DFT results

1. HfIr3(110)/KSmS2(10-14) interface: r²SCAN+rVV10 with HSE06 band edges (remark: this method failed a lab check: a barrier's change between two metals on one substrate; 4f levels left out) Φ_Bn 1.18 eV, Φ_Bp 1.91 eV
2. Fm-3m Ni(111) on Fm-3m NiO(100): r²SCAN+rVV10 with HSE06 band edges (remark: this method failed a lab check: a barrier's change between two metals on one substrate) Φ_Bn 2.46 eV, Φ_Bp 2.16 eV
3. V2AlC(0001)/HgF2(111) interface: r²SCAN+rVV10 with HSE06 band edges (remark: this method failed a lab check: a barrier's change between two metals on one substrate) Φ_Bn -0.24 eV, Φ_Bp 2.73 eV
4. PtSb(10-11)/Ba3P14(010) interface: r²SCAN+rVV10 with HSE06 band edges (remark: this method failed a lab check: a barrier's change between two metals on one substrate) Φ_Bn 0.99 eV, Φ_Bp 1.45 eV
5. Lu3Si5 on Ga2AsSb(001): r²SCAN with HSE06 band edges (remark: this method failed a lab check: a barrier's change between two contacts on one III–V crystal; this method failed a lab check: a barrier's change between two nitrides or other such compounds on Si or Ge) Φ_Bn -0.11 eV, Φ_Bp 0.52 eV
6. MoNi4 on ZnO(000-1): r²SCAN with HSE06 band edges (remark: this method failed its lab check) Φ_Bn -0.19 eV, Φ_Bp 2.69 eV
7. Hf2Cu on 3C-SiC(110): r²SCAN with HSE06 band edges (remark: this method failed its lab check) Φ_Bn 0.41 eV, Φ_Bp 1.81 eV
8. ScZn on Ga2AsP(001): r²SCAN with HSE06 band edges (remark: this method failed its lab check) Φ_Bn 0.83 eV, Φ_Bp 0.97 eV